DFT (r2SCAN) predicts that a (10-10) slab of magnesium sulfide (No. 186) (3.5 Å thick film) (remark: doubtful: it includes the strain energy of another functional's geometry) has a γ$_{surf}$ of 0.83 J m-2.

PBE+D3(BJ) predicts that Br substituting for Se in Cu3SbSe4 (I-42m) (1 in 16) (remark: doubtful: it includes the strain energy of another functional's geometry) has a substitution energy of -0.42 eV.

DFT (r2SCAN) gives a neutral Ru-on-Ta antisite defect ($\mathrm{Ru_{Ta}}$) in Nb1 Ru4 Ta1 Ti2 (No. 166) (32 atoms per supercell) a N(E) within ~0.4 eV of E$_F$ of 0.720 states/eV per atom.

GFN1-xTB (tight binding) predicts that TaSi3C4 (P3m1) has a cell volume per atom of 11.9 Å^3/atom.

DFT-LDA predicts that the (10-10) surface of Nb2CN (R-3m) (5.4 Å film) has an electron work function of 4.48 eV.

DFT-LDA predicts that a (0 1 0) slab of Ag1 Te1 Tl1 (No. 62) (9.9 Å thick film) (remark: doubtful: the cells may differ in a second way, such as a distortion that only some of them made, so their differences needn't come from the stated change) has an E$_{vac}$ − E$_{VBM}$ of 5.00 eV.

r2SCAN+rVV10 gives a two-dimensional structure of chromium(II) bromide (No. 12) (4-layer-thick film) (remark: not the ground state) an electron affinity (EA) of 4.45 eV.

r2SCAN+rVV10 predicts that a (1 0 0) slab of polar orthorhombic zirconia (13.1 Å thick film) (remark: doubtful: the cells may differ in a second way, such as a distortion that only some of them made, so their differences needn't come from the stated change) has an electron affinity (EA) of 3.57 eV. In the lab, ZrO2 (phase not stated) shows an electron affinity of 2.07 eV.

PET-MAD-S 1.6 (machine-learned potential) predicts that AgSbS3 (C2/m) has an E$_f$ of -0.09 eV/atom.

HSE06@PBE gives a (11-20) slab of C2 K2 Pt1 (No. 164) (7.6 Å thick film) an electron affinity (EA) of 2.19 eV.

DFT-LDA predicts that a two-dimensional structure of Mo3 S8 Ta1 has an electron work function of 6.14 eV.

DFT (r2SCAN) gives a neutral H interstitial defect ($\mathrm{H_{i}}$) in N4 Nb2 Ta1 Zr1 (No. 187) (32 atoms per supercell) a displacement d$_{max}$ of the most displaced host atom of 0.029 Å.

DFT-LDA predicts that the neutral Hf vacancy ($\mathrm{V_{Hf}}$) in Hf1 S2 Te2 Zr1 (No. 156) (24 atoms per supercell) has a N(E) within ~0.4 eV of E$_F$ of 0.294 states/eV per atom.

PET-OMat-S (machine-learned potential) gives C2 Ta1 Ti1 (No. 166) a cell volume per atom of 10.7 Å^3/atom.

DFT (PBEsol) gives In incorporated on the Mo sublattice ($\mathrm{In_{Mo}}$) in 2H-molybdenum disulfide (No. 194) (on 1 of 8 sublattice sites) (remark: doubtful) a net magnetic moment of the simulation cell (spin only) of 0.000 Bohr magnetons and a largest atomic spin magnetic moment of 0.000 Bohr magnetons.

AM05 predicts that Bi incorporated on the Mo sublattice ($\mathrm{Bi_{Mo}}$) (site 1 of 2) in Mo2 Nb1 O8 V1 (No. 47) (dopant: Bi, 25%) (remark: doubtful) has a net magnetic moment of the simulation cell (spin only) of 4.906 Bohr magnetons.